Computed values

Na2MnTeO6 (R3), iron incorporated on the manganese sublattice (Fe_Mn), 1 out of 4 by HSE12s (remark: doubtful: the run may have ended in a false, metastable or unconverged electronic or spin state) -> calculated widest band gap in the vicinity of the Fermi level 3.421 eV, calculated occupied-unoccupied gap 3.421 eV, total spin magnetic moment of the cell 11 μB, maximum site-projected spin moment 2.898 μB